Simulation summary

crystal; method; remark; result
bixbyite-structured In₂O₃(110) covered by Sn(100); r2SCAN+rVV10 with HSE06 band edges; -; electron barrier -0.17 eV
TaSi₂/InAlP₂(001); r2SCAN with HSE06 band edges; "this method failed a lab check: a barrier's change between two contacts on one III–V crystal; this method failed a lab check: a barrier's change between two nitrides or other such compounds on Si or Ge"; "electron barrier 1.01 eV; hole barrier 1.22 eV"
Pm-3m LuMg(110) on P63mc ZnO(11-20); r2SCAN+rVV10 with HSE06 band edges; this method failed a lab check: a barrier's change between two metals on one substrate; "electron barrier -0.06 eV; hole barrier 2.58 eV"
V₅Si₃/Si(110), with segregated Ba; r2SCAN with HSE06 band edges; this method failed its lab check; "electron barrier 0.23 eV; hole barrier 0.89 eV"
ZrAg/SiGe(001); r2SCAN with HSE06 band edges; this method failed its lab check; "electron barrier 0.49 eV; hole barrier 0.54 eV"
P6/mmm ThIr5(10-10) on P-421m BaTe3(100); r2SCAN+rVV10 with HSE06 band edges; this method failed a lab check: a barrier's change between two metals on one substrate; "electron barrier 0.76 eV; hole barrier 0.62 eV"
monolayer WSSe (Se side down) on Co(10-10); r2SCAN+rVV10 with HSE06 band edges; this method failed a lab check: a barrier's change between two contacts, against spectra; "electron barrier 0.85 eV; hole barrier 1.08 eV"
TiH₂(101)/HgI₂(001); r2SCAN+rVV10 with HSE06 band edges; this method failed a lab check: a barrier's change between two metals on one substrate; "electron barrier 0.11 eV; hole barrier 1.66 eV"
NbAu₂/diamond(111); r2SCAN with HSE06 band edges; this method failed its lab check; "electron barrier 3.98 eV; hole barrier 1.32 eV"
PtSi on Si(111), with segregated Sb; r2SCAN with HSE06 band edges; this method failed its lab check; "electron barrier 0.44 eV; hole barrier 0.68 eV"
Pb(111)/1L-GaSe junction; r2SCAN+rVV10 with HSE06 band edges; this method failed a lab check: a barrier's change between two contacts, against spectra; "electron barrier 0.59 eV; hole barrier 2.398 eV"
Nb₂AlC/Si(111); r2SCAN with HSE06 band edges; this method failed its lab check; "electron barrier 0.40 eV; hole barrier 0.72 eV"
TiIr₃/GaN(0001); r2SCAN with HSE06 band edges; this method failed its lab check; "electron barrier 1.08 eV; hole barrier 2.07 eV"
Pd₅B₂(100)/GaAs(110); r2SCAN+rVV10 with HSE06 band edges; this method failed a lab check: a barrier's change between two metals on one substrate; "electron barrier 0.76 eV; hole barrier 0.54 eV"
LaH₂/GaN(0001); r2SCAN with HSE06 band edges; this method failed its lab check; "electron barrier 0.31 eV; hole barrier 2.84 eV"
LaZn(100)/Ta₃N₅(110); r2SCAN+rVV10 with HSE06 band edges; this method failed a lab check: a barrier's change between two metals on one substrate; "electron barrier 0.23 eV; hole barrier 2.01 eV"